Computed values

lead(II) iodide in I41/amd / r2SCAN, of the electrons alone / double refraction 0.412 / real part of the refractive index 2.609 [lab value: PbI2 (P-3m1): refractive index = 2.7]
Bi3LaS6 in Pmn21 / r2SCAN, of the electrons alone, at long wavelengths / double refraction 0.366 / real part of the refractive index 3.254
FH15Mg8 in Cm / HSE06, of the electrons alone, at long wavelengths / double refraction 0.201 / real part of the refractive index 1.558
CsRa2LuS4 in Cmmm / r2SCAN, of the electrons alone / double refraction 0.031 / real part of the refractive index 2.135
BBeCu5F16Li in P1 / PBEsol+U, of the electrons alone, at long wavelengths / double refraction 0.074
Hg2MoO8Te2 in C2/c / HSE06, of the electrons alone, at long wavelengths / double refraction 0.298 / real part of the refractive index 1.715
Li2CN2 in I4/mmm / r2SCAN, of the electrons alone / double refraction 0.416 / real part of the refractive index 1.624
LiAuSe in Cmcm / r2SCAN, of the electrons alone, at long wavelengths / double refraction 0.771 / real part of the refractive index 2.542
F6Pb2Ra in Immm / HSE06, of the electrons alone, at long wavelengths / double refraction 0.002 / real part of the refractive index 1.649
zirconium(IV) chloride in C2/m / r2SCAN, of the electrons alone / double refraction 0.259 / real part of the refractive index 1.887
BeLiP in P63/mmc / HSE06, of the electrons alone, at long wavelengths / double refraction 0.048 / real part of the refractive index 2.905
HgP2Pd2S2 in P21/c / r2SCAN, of the electrons alone, at long wavelengths / double refraction 0.466 / real part of the refractive index 3.343